First-principles data

- Ga5AlN4P2 (space group R3), B substituting for Ga (next to 4 N), 1 in 10: DFT (PBEsol) energy of substitution 2.47 eV
- Hf10VSnSb4 (space group C2, No. 5), point defect W_Hf (6-fold site), 1 out of 20: r2SCAN meta-GGA energy of substitution 1.22 eV
- scandium(III) sulfide (Sc2S3) (space group P-3m1, No. 164), two-dimensional crystal, 2-layer slab: rev-vdW-DF2 cleavage energy 0.27 J m-2
- Hf2NiCu3Ga2 (11-20) (space group P3m1, No. 156), slab thickness = 10.3 Å: HSE06 hybrid DFT (remark: doubtful: it includes the strain energy of another functional's geometry) specific surface energy 1.96 J m-2
- ScSb3Se4S2 (space group Pm): DFT-LDA harmonic average of the effective mass of holes over crystal directions 0.471 mₑ
- NbW (010) (space group Cmmm, No. 65), slab thickness = 6.8 Å: WC density of states N(E) averaged over approximately E_F ± 0.2 eV 1.021 states/eV per atom
- Cr2ZrS4 (space group C2/m, No. 12): DFT-LDA magnetization M 0.83 μ_B/atom
- Ga2Te4S (space group C2/m, No. 12): rev-vdW-DF2 cell volume per atom 29.4 Å³ per atom
- HfTaNbN3 (space group P3m1, No. 156): HSEsol density of states N(E) averaged over approximately E_F ± 0.4 eV 0.212 states/eV per atom
- CdHg3S2Te2 (11-20) (space group R3m, No. 160), slab thickness = 6.6 Å: HISS ionisation energy 6.04 eV
- Pt6Ni2Al, (001) film, about 8 Å thick (on the ordered crystal's own axes), with Pd for the outermost Pt: HSE06 hybrid DFT magnetization M 0.40 μ_B/atom
- In8Te4Se3S (space group P3m1, No. 156), point defect Sb_Te (site 1 of 4), 1 out of 12: r2SCAN+D3(BJ) calculated largest eigenvalue gap in the neighborhood of the Fermi level 0.230 eV, calculated highest occupied to lowest unoccupied eigenvalue gap 0.000 eV
- Cu3AlTe4 (space group I-42m, No. 121): DFT (PBEsol) cell volume per atom 25.6 Å³ per atom
- Ba2Ag2CoO2Se2 (space group I4/mmm): PBEsol+DMFT largest local d moment surviving at long times in the paramagnet 2.684 μ_B, maximum short-time (τ = 0) d-shell moment 2.739 μ_B
- Y2Pt2Sn (space group P4/mbm), Ni substituting for Pt, 1 in 12: DFT (PBEsol) density of states N(E) averaged over approximately E_F ± 0.4 eV 0.519 states/eV per atom
- V3P (space group Pm-3n), As substituting for P, 1 in 8: DFT-LDA (remark: doubtful: it includes the strain energy of another functional's geometry) energy of substitution 0.89 eV
- Fe2Co3 (space group I4/mmm, No. 139), point defect Ni_Co (8-fold site), 1 out of 15: r2SCAN meta-GGA energy of substitution 0.40 eV
- Ba2Pt8As (space group Cm, No. 8), neutral point defect As_Pt (next to 1 As), 33-site supercell: DFT (PBEsol) density of states N(E) averaged over approximately E_F ± 0.4 eV 0.539 states/eV per atom
- Cs2RuCl6 (space group Fm-3m), (110) surface, 3.6 Å film: AM05 work function 5.12 eV
- Pt5AlSn (space group P4/mmm), neutral Al vacancy, 28-atom cell, from the pure elements: HSE06 hybrid DFT (remark: doubtful: it includes the strain energy of another functional's geometry) ΔE_f 5.21 eV
- Sc2TeSe (space group P63/mmc): DFT (PBEsol) K_0 82 GPa
- Co2Te2ClBr (space group Pmm2): PBEsol+SOC (remark: doubtful) density of states N(E) averaged over approximately E_F ± 0.2 eV 0.589 states/eV per atom
- RhPd5 (space group Cmmm), (010) surface, 11.6 Å film: HSE06 hybrid DFT calculated bandgap energy 0.00 eV
- Pb2Sn2SSe3 (space group P4mm, No. 99): DFT (PBEsol) lowest zone-centre optic mode frequency (negative when imaginary) 27.01 1/cm